DFT results

Crystal, Symmetry, Theory, Remark, Formation energy [eV per atom]
BaMgSe2, Pmmn, DFT (LDA), -, -1.66
orthorhombic Ba₂GeSe₄, Ama2, SevenNet-0 (machine-learned potential), -, -1.38
trigonal GaHgRbF₆, P312, DFT (r2SCAN), -, -2.53
rhombohedral RhLa₂Se, R3̄m, r²SCAN+SOC, -, -1.47
monoclinic AgCaO₂, C2/m, vdW-DF2, doubtful: this method may have relaxed the cell to another structure than the given one, -2.05
rhombohedral LuLiSiCO₆, R3, SevenNet-0 (machine-learned potential), -, -2.42
Mg3Au2In, P4/mmm, DFT (r2SCAN), -, -0.46
Ba2AuSb, Amm2, hybrid DFT (HSE06), doubtful: it includes the strain energy of another functional's geometry, -0.98
monoclinic ordered Pb₂TeBr₁.₅Cl₀.₅, Cm, rSCAN, doubtful: it includes the strain energy of another functional's geometry, -0.91
ScPdNi4, F-43m, hybrid DFT (HSE06), -, -0.30
rhombohedral Sc₃AlO₆, R3, DFT-PBEsol, -, -3.44
tetragonal Al₃Cu₄Ti, P4/mmm, DFT (r2SCAN), -, -0.27
ZrTiB4, Immm, hybrid DFT (HSE06), doubtful: it includes the strain energy of another functional's geometry, -1.09
MgZn2S3, P31m, PET-OMAD-S+D3(BJ) (machine-learned potential), -, -1.07
monoclinic HgLi₂GeS₂Te₂, C2, optPBE-vdW, -, -0.64
orthorhombic ordered Ba₀.₅Sr₁.₅CoPdN, Fmmm, DFT-PBEsol, -, -0.50